Simulation summary

At the r²SCAN level, a neutral Ga vacancy (5-fold site) in Ba2InGa3Ge4 (P-4m2) (30-atom cell) shows an average nearest-neighbor outward relaxation at the defect site of 0.101 Å and a largest displacement of a host atom of 0.257 Å.

According to PBEsol, neutral Y on the Mn site in Al1 Mn1 S4 Y1 (Imma) (28 atoms per supercell) (remark: not the ground state) has an average nearest-neighbor outward relaxation at the defect site of 0.117 Å and a largest displacement of a host atom of 0.138 Å.

According to r²SCAN, the point defect Vac_Au^{0} in CuAuRh2Mg4 (R-3m) (supercell of 32 atoms) has an average nearest-neighbor outward relaxation at the defect site of -0.101 Å and a largest displacement of a host atom of 0.109 Å.

According to r²SCAN, the point defect Ag_Sc^{0} (14-fold site) in AlZnAg2Sc4 (R-3m) (supercell of 32 atoms) has an average nearest-neighbor outward relaxation at the defect site of -0.030 Å and a largest displacement of a host atom of 0.324 Å.

At the PBEsol level, the point defect Vac_Eu^{0} in Hf2Eu2O7 (Fd-3m) (supercell of 44 atoms) shows an average nearest-neighbor outward relaxation at the defect site of 0.237 Å and a largest displacement of a host atom of 0.391 Å.

According to r²SCAN, the point defect Vac_In^{0} in InHf5 (P4/mmm) (supercell of 24 atoms) has an average nearest-neighbor outward relaxation at the defect site of -0.044 Å and a largest displacement of a host atom of 0.093 Å.

According to r²SCAN, the point defect Vac_N^{0} in Zr3N (R-3c) (supercell of 32 atoms) has an average nearest-neighbor outward relaxation at the defect site of 0.055 Å and a largest displacement of a host atom of 0.078 Å.

At the PBEsol level, the point defect Te_I^{0} in In2AgTe3I (P1) (supercell of 28 atoms) shows an average nearest-neighbor outward relaxation at the defect site of -0.298 Å and a largest displacement of a host atom of 0.331 Å.